Compound	Space group	Method	Result
Ti₂V₂GeSi	P4mm, no. 99	r2SCAN	volume 14.7 Å³ per atom
YCuMnTe3	Cmcm	r2SCAN+rVV10	bulk modulus 25 GPa
KLiCeI5	C2/c	r2SCAN+U	nearest neighbours (Li–I) 2.74 Å; nearest neighbours (Ce–I) 3.14 Å; nearest neighbours (K–I) 3.51 Å
BaMn₂Ge₂	I4/mmm, no. 139	r2SCAN	nearest neighbours (Mn–Ge) 2.61 Å; nearest neighbours (Ba–Ge) 3.46 Å